Computed values

According to PBEsol, rhombohedral beryllium cadmium zinc sulfide BeCd₂ZnS₄ in R3m, rhombohedral has an effective mass of electrons of 0.18 m0.
According to MS2, cubic ordered BaTe₀.₂₅S₀.₇₅ in Pm3̄m, cubic (remark: doubtful: it includes the strain energy of another functional's geometry) has a BaTe–BaS mixing energy (Fm3̄m endmembers as reference) of 74.23 meV per atom.
According to r2SCAN, AgCuF6 in R-3 (-1.2% biaxial strain in the (11-20) plane) has a frequency of the lowest Γ-point optical mode (negative values denote imaginary frequencies) of 141.1 cm^-1.
At the LDA level, KAsS2 in P-3m1 shows a Debye temperature (elastic) of 356.9 K.
At the PBEsol level, tetragonal barium platinum selenide Ba₂PtSe in P4/mmm, tetragonal shows a frequency of the lowest Γ-point optical mode (negative values denote imaginary frequencies) of 37.62 cm^-1.
At the LDA level, rhombohedral Pb₃HgS₂Se₂ in R3m, rhombohedral (remark: doubtful: the cell is unstable against strain in DFT) shows an elastic constant C11 of 79.05 GPa, an elastic constant C12 of 71.44 GPa, an elastic constant C13 of 52.73 GPa, an elastic constant C33 of 87.19 GPa and an elastic constant C44 of -6.61 GPa.
At the TM level, zinc-blende cobalt mononitride (-3% uniaxial strain along [110]) shows a theoretical bandgap energy of 0.00 eV.
At the HSE06 level, orthorhombic LuPb intermetallic in Cmcm, orthorhombic shows a volume per atom of 27.7 A^3/atom.
According to SevenNet-0 (machine-learned potential), tetragonal barium cobalt nickel arsenide BaCoNiAs₂ in I4̄m2, tetragonal has a volume per atom of 20.2 A^3/atom.
According to HSE06, orthorhombic EuMg₂Ag intermetallic in Cmcm, orthorhombic has a volume per atom of 26.7 A^3/atom.
According to r2SCAN, Ga5P4Sb in R3m (at 3 GPa) has a volume per atom of 21.1 A^3/atom.
According to LDA, monoclinic AuSbO₄ in C2/c, monoclinic has a bulk modulus B of 42 GPa.